{"formula": "NaLiV2S4", "sg": "P-3m1", "xc": "PET-OMAD-S (machine-learned potential)", "K_0 [GPa]": 83}
{"formula": "GaAl3P2As2", "sg": "Pmm2", "case": "at 1.5 GPa", "xc": "GFN1-xTB (tight binding)", "volume per atom [A^3/atom]": 21}